DFT results

Q: What does HSE06 ΔSCF on r2SCAN+rVV10 geometries give for a Br atom (bonded to Si; accepting an H bond from O; one of 3 alike) of intact adsorbed SiBr4 on amorphous HfO₂ surface at a coverage of 6.7 OH per nm² (adsorbate coverage of 0.84 per nm²) (remark: its lab check passed, but had no case like this; one small patch, and a learned potential made the glass; at best metastable, as a reacted form is lower)?
A: The E_B(Br 3d5/2) (adsorbate-free surface E_vac = 0, calibrated to one experimental line) is 73.02 eV.

Task: estimate the PBEsol ΔSCF on r2SCAN+rVV10 geometries result for a Br atom (bonded to Ti, and to 2 Rh of the surface; one of 2 alike) of intact adsorbed TiBr4 on adsorbate-free Rh(111) (adsorbate coverage of 1.01 per nm²) (remark: its lab check passed, but had no case like this; partly dissociated, with a bond stretched by over 18%).
Answer: Br 3d5/2 BE (vs. E_F, one-point calibration to experiment) 69.11 eV